| Formula | Symmetry | Functional | Electronic permittivity by r2SCAN | expt. |
|---|---|---|---|---|
| ZnP2O6 | P1 | DFT (r2SCAN) | 2.22 | - |
| Ba2SbCl | R-3m | DFT (r2SCAN) | 6.01 | - |
| HgS2O7 | P21/c | DFT (r2SCAN) | 2.83 | - |
| CaBaRb2Br6 | Fm-3m | DFT (r2SCAN) | 2.64 | - |
| ScTlS2 | P-3m1 | DFT (r2SCAN) | 8.13 | - |
| LuCaNaF6 | P3 | DFT (r2SCAN) | 2.30 | - |
| orthorhombic CaTiO3 | Pnma | DFT (r2SCAN) | 5.64 | electronic permittivity = 6 (from n squared) |
| SnCs2I2Cl4 | I4/mmm | DFT (r2SCAN) | 3.40 | - |
| Ag2NaPO4 | I-42m | DFT (r2SCAN) | 3.30 | - |
| Al2BaTe4 | I422 | DFT (r2SCAN) | 6.25 | - |
| Nb7ScO12 | R3 | DFT (r2SCAN) | 7.64 | - |
| Rb2CuAgC4 | I4/mmm | DFT (r2SCAN) | 3.34 | - |
| Ba3Tl4O5 | P-3m1 | DFT (r2SCAN) | 6.49 | - |
| yttrium oxide iodide (YOI) | P4/nmm | DFT (r2SCAN) | 4.52 | - |
| Cs3Bi | Fm-3m | DFT (r2SCAN) | 7.14 | - |
| CuTlS | P4/nmm | DFT (r2SCAN) | 13.28 | - |